Calculated properties

## AgF in P63/mmc
r2SCAN results
lowest zone-centre optic mode frequency (negative when imaginary): 63.51 cm-1

## LuInW$_2$O$_8$ in #164
PET-OMat-S (machine-learned potential) results
lowest zone-centre optic mode frequency (negative when imaginary): 10.23 cm-1

## Nb$_6$Mo in #12
GFN1-xTB (tight binding) results
lowest zone-centre optic mode frequency (negative when imaginary): 94.02 cm-1

## CaVO2H in P4/mmm
SOGGA results
remark: not the ground state; doubtful
lowest zone-centre optic mode frequency (negative when imaginary): 160.8 cm-1